First-principles data

GdB2C2 (P4/mbm) by PBE => heat of formation -0.45 eV per atom
LiScAs2O7 (C2, monoclinic) by r2SCAN => heat of formation -2.13 eV per atom
Li2FeAlO4 (P2/m, monoclinic) by r²SCAN+U => heat of formation -2.46 eV per atom
Na2PdO2 (C2/m, monoclinic) by r²SCAN+rVV10 => heat of formation -1.22 eV per atom
SrZnBr4 (P-421c, tetragonal) by r²SCAN+rVV10 => heat of formation -1.69 eV per atom
WFe2Be (Fm-3m, cubic) by PBEsol => heat of formation -0.14 eV per atom
Rh2O3(II)-type aluminum oxide by r2SCAN => heat of formation -3.21 eV per atom [experimental value: Al2O3 (rhombohedral, R-3c): formation enthalpy = -1675.7 kJ/mol (298 K)]
KIn3S4 (R-3m, rhombohedral) by r2SCAN => heat of formation -0.87 eV per atom
Ra2BiInO5 (Cc, monoclinic) by r2SCAN => heat of formation -2.05 eV per atom
SrMgRhH6 (F-43m, cubic) by r2SCAN => heat of formation -0.40 eV per atom
Ce2FeReN6 (P21/c, monoclinic) by r2SCAN => heat of formation -0.80 eV per atom
ScAsO3 (R3m, rhombohedral) by r²SCAN+D4 => heat of formation -2.57 eV per atom
PbBi2Se4 (R-3m, rhombohedral) by r²SCAN+rVV10 => heat of formation -0.50 eV per atom
BeSiF6 (Imm2, orthorhombic) by r2SCAN => heat of formation -3.33 eV per atom
Li2SrCaH6 (Fm-3m) by r²SCAN+rVV10 => heat of formation -0.60 eV per atom
TlPb3PrTe5 (R3m, rhombohedral) by r2SCAN => heat of formation -0.80 eV per atom
Li2V5F12 (R-3, rhombohedral) by r²SCAN+rVV10 => heat of formation -3.06 eV per atom
S18Cl2 (C2) by r²SCAN+D4 => heat of formation -0.03 eV per atom
AgCuCl2 (P3m1, trigonal) by r²SCAN+rVV10 => heat of formation -0.59 eV per atom
dolomite-type BaTi(BO3)2 (R-3) by r²SCAN+rVV10 => heat of formation -3.10 eV per atom
ZnAl2S4 (Fd-3m) by PBEsol => heat of formation -1.07 eV per atom
Lu2SbS3Br3 (P21/m, monoclinic) by r²SCAN+D4 => heat of formation -1.62 eV per atom
iron(II) selenide (P4/nmm, tetragonal) by r2SCAN => heat of formation -0.41 eV per atom [experimental value: formation enthalpy = -69 kJ/mol, or -0.358 eV/atom (298 K)]
CeFe2GeC (Cmcm, orthorhombic) by r2SCAN => heat of formation -0.33 eV per atom
tetragonal perovskite bismuth cobaltite by PBE => heat of formation -1.02 eV per atom
LuMnSi2 (Cmcm, orthorhombic) by r2SCAN => heat of formation -0.59 eV per atom
Nb7Sb (P4/mmm, tetragonal) by PBE => heat of formation -0.05 eV per atom
SrMn2O4 (Ama2, orthorhombic) by PBE+U => heat of formation -2.29 eV per atom
ZrRe2Si2 (I4/mmm, tetragonal) by PBE => heat of formation -0.35 eV per atom
Lu2InC (P63/mmc, hexagonal) by r2SCAN => heat of formation -0.59 eV per atom
TiVO3 (R-3, rhombohedral) by r2SCAN => heat of formation -2.99 eV per atom
MgBe4TeSe4 (P21, monoclinic) by HSEsol => heat of formation -0.93 eV per atom